First-principles data

## Sr2FeGe2O7 in P21212
r2SCAN+U results
nearest neighbours (Ge–O): 1.72 Å
nearest neighbours (Fe–O): 1.98 Å
nearest neighbours (Sr–O): 2.57 Å

## Sc₅IrZn₄ intermetallic in #123
r2SCAN meta-GGA results
nearest neighbours (Sc–Ir): 2.80 Å
nearest neighbours (Sc–Zn): 2.86 Å

## AuSiAs in R3m
r2SCAN meta-GGA results
nearest neighbours (Au–Si): 2.31 Å
nearest neighbours (Si–As): 2.37 Å

## FrIrF₆ (francium iridium fluoride) in #12
r2SCAN meta-GGA results
nearest neighbours (Ir–F): 1.88 Å
nearest neighbours (Fr–F): 3.28 Å

## Sr₂Ag₇Ga intermetallic in #115
r2SCAN meta-GGA results
nearest neighbours (Ag–Ag): 2.71 Å
nearest neighbours (Ag–Ga): 2.72 Å
nearest neighbours (Sr–Ag): 3.36 Å

## K₂Bi₂O₅ (potassium bismuth oxide) in #1
r2SCAN meta-GGA results
nearest neighbours (Bi–O): 1.99 Å
nearest neighbours (K–O): 2.58 Å

## Rb₃Ca₄F₁₂ (rubidium calcium fluoride) in #204
r2SCAN meta-GGA results
nearest neighbours (Ca–F): 2.24 Å
nearest neighbours (Rb–F): 3.01 Å

## C in Fd-3m
r2SCAN meta-GGA results
nearest neighbours (C–C): 1.54 Å

## Cs₃InP₂ (cesium indium phosphide) in #2
r2SCAN+rVV10 results
nearest neighbours (In–P): 2.42 Å
nearest neighbours (Cs–P): 3.38 Å

## Hf6ZrNb in Amm2
r2SCAN meta-GGA results
nearest neighbours (Hf–Nb): 2.94 Å
nearest neighbours (Hf–Hf): 2.98 Å
nearest neighbours (Hf–Zr): 3.08 Å

## Rh₅In₇ intermetallic in #107
r2SCAN meta-GGA results
nearest neighbours (Rh–In): 2.62 Å

## CePPuS in #160
r2SCAN meta-GGA results
nearest neighbours (Pu–P): 2.85 Å
nearest neighbours (Pu–S): 2.87 Å
nearest neighbours (Ce–P): 2.89 Å

## LaNi₄Ag intermetallic in #187
r2SCAN meta-GGA results
nearest neighbours (Ni–Ni): 2.44 Å
nearest neighbours (Ni–Ag): 2.55 Å
nearest neighbours (La–Ag): 2.97 Å

## C₁₉H₁₅BrO₃ in #2
r2SCAN+rVV10 results
nearest neighbours (C–H): 1.08 Å
nearest neighbours (C–O): 1.21 Å
nearest neighbours (C–C): 1.34 Å
nearest neighbours (C–Br): 1.90 Å

## Au₂Cl₃Cs₆H in #12
r2SCAN+rVV10 results
nearest neighbours (Cs–H): 3.33 Å
nearest neighbours (Cs–Cl): 3.40 Å
nearest neighbours (Cs–Au): 3.53 Å

## Au₂CNNb₄ in #164
r2SCAN meta-GGA results
nearest neighbours (Nb–N): 2.15 Å
nearest neighbours (Nb–C): 2.18 Å
nearest neighbours (Nb–Au): 2.89 Å

## Eu₃CmV₄O₁₆ in #21
r2SCAN meta-GGA results
nearest neighbours (V–O): 1.71 Å
nearest neighbours (Eu–O): 2.36 Å
nearest neighbours (Cm–O): 2.38 Å

## Rb3La3PuO8 in R-3m
r2SCAN+U results
nearest neighbours (Pu–O): 2.27 Å
nearest neighbours (La–O): 2.43 Å
nearest neighbours (Rb–O): 3.00 Å

## MgTiCu2 in P4/mmm
r2SCAN meta-GGA results
nearest neighbours (Ti–Cu): 2.61 Å
nearest neighbours (Mg–Cu): 2.76 Å

## CaLaPd₂Ge₄ (calcium lanthanum palladium germanide) in #38
r2SCAN meta-GGA results
nearest neighbours (Pd–Ge): 2.46 Å
nearest neighbours (Ca–Ge): 3.27 Å
nearest neighbours (La–Pd): 3.27 Å

## NiSi₆₄ (nickel silicide) in #215
r2SCAN meta-GGA results
nearest neighbours (Si–Si): 2.35 Å
nearest neighbours (Ni–Si): 2.39 Å

## WMnRuGa in F-43m
r2SCAN meta-GGA results
nearest neighbours (Mn–Ga): 2.59 Å
nearest neighbours (W–Mn): 2.59 Å
nearest neighbours (W–Ru): 2.59 Å

## Li2Dy2HfS6 in C2/m
r2SCAN meta-GGA results
nearest neighbours (Hf–S): 2.54 Å
nearest neighbours (Li–S): 2.62 Å
nearest neighbours (Dy–S): 2.70 Å

## RbSr₂RuO₅ (rubidium strontium ruthenium oxide) in #71
r2SCAN meta-GGA results
nearest neighbours (Ru–O): 1.96 Å
nearest neighbours (Sr–O): 2.47 Å
nearest neighbours (Rb–O): 3.02 Å

## Nb₄GaB (niobium gallium boride) in #124
r2SCAN meta-GGA results
nearest neighbours (Nb–B): 2.44 Å
nearest neighbours (Ga–Ga): 2.53 Å

## Ba₂Mg₄In₃Al intermetallic in #115
r2SCAN meta-GGA results
nearest neighbours (Mg–In): 2.90 Å
nearest neighbours (Mg–Al): 2.91 Å
nearest neighbours (Ba–Mg): 3.73 Å

## LaNiPd intermetallic in #187
r2SCAN meta-GGA results
nearest neighbours (Ni–Pd): 2.46 Å
nearest neighbours (La–Ni): 3.17 Å

## Na₂CaPuBr₈ (sodium calcium plutonium bromide) in #10
r2SCAN+U results
nearest neighbours (Pu–Br): 2.76 Å
nearest neighbours (Ca–Br): 2.79 Å
nearest neighbours (Na–Br): 2.83 Å

## Na4BeP2 in R-3m
r2SCAN meta-GGA results
nearest neighbours (Be–P): 1.98 Å
nearest neighbours (Na–P): 2.89 Å

## HfSb in Cmcm
r2SCAN meta-GGA results
nearest neighbours (Hf–Sb): 2.82 Å

## Rb₃AuTe (rubidium gold telluride) in #11
r2SCAN+rVV10 results
nearest neighbours (Au–Au): 2.84 Å
nearest neighbours (Rb–Au): 3.32 Å
nearest neighbours (Rb–Te): 3.57 Å

## Sc₄CoNi₂ intermetallic in #166
r2SCAN meta-GGA results
nearest neighbours (Sc–Ni): 2.65 Å
nearest neighbours (Sc–Co): 2.70 Å